Simulation summary

formula, space group, functional, result, lab value
ZnAl2GeN4, No. 121, DFT-r2SCAN, ρ 4.74 g/cm³; formation energy with respect to competing phases 9 meV per atom; crystal binding energy relative to isolated atoms 4.94 eV per atom, -
rock-salt BP, -, DFT-r2SCAN, ρ 3.44 g/cm³; formation energy with respect to competing phases 1208 meV per atom; crystal binding energy relative to isolated atoms 4.06 eV per atom; Fermi-level density of states 0.35 per eV per atom, "BP (F-43m): cohesive energy 5.04 eV per atom (heats of formation); BP (sphalerite, F-43m): density 2.97 g/cm³ (theoretical (X-ray) density)"
CdZnMnTe3, No. 44, r2SCAN+rVV10, ρ 5.48 g/cm³; formation energy with respect to competing phases 18 meV per atom; crystal binding energy relative to isolated atoms 2.85 eV per atom, -
YFeAl, No. 74, DFT-r2SCAN, ρ 5.09 g/cm³; formation energy with respect to competing phases 50 meV per atom; crystal binding energy relative to isolated atoms 4.40 eV per atom; Fermi-level density of states 0.55 per eV per atom, -
Cr3Si-type Mo3Os, -, OFR2, ρ 13.09 g/cm³; Fermi-level density of states 0.94 per eV per atom, density 13.1 g/cm³ (approximate)
VP4, No. 15, DFT-r2SCAN, ρ 3.51 g/cm³; crystal binding energy relative to isolated atoms 4.09 eV per atom, -
CrNbO4, No. 109, DFT-r2SCAN, ρ 5.33 g/cm³; formation energy with respect to competing phases 9 meV per atom; crystal binding energy relative to isolated atoms 6.25 eV per atom, -
MgNi3Si2, No. 194, DFT-r2SCAN, ρ 5.80 g/cm³; formation energy with respect to competing phases 24 meV per atom; crystal binding energy relative to isolated atoms 4.64 eV per atom; Fermi-level density of states 0.40 per eV per atom, -
Mn5As4, No. 36, DFT-r2SCAN, ρ 6.12 g/cm³; formation energy with respect to competing phases 22 meV per atom; crystal binding energy relative to isolated atoms 3.48 eV per atom; Fermi-level density of states 0.35 per eV per atom, -
Sr2EuSbO6, P21/c, DFT-r2SCAN, ρ 6.27 g/cm³; formation energy with respect to competing phases -38 meV per atom; crystal binding energy relative to isolated atoms 5.27 eV per atom, Sr2EuSbO6 (tetragonal): density 6.3 g/cm³
Cu2MnSiTe4, I-42m, DFT-r2SCAN, ρ 5.49 g/cm³; formation energy with respect to competing phases 21 meV per atom; crystal binding energy relative to isolated atoms 3.33 eV per atom, -
Zr2Ru5Si3, No. 166, DFT-r2SCAN, ρ 9.00 g/cm³; formation energy with respect to competing phases 34 meV per atom; crystal binding energy relative to isolated atoms 6.44 eV per atom, -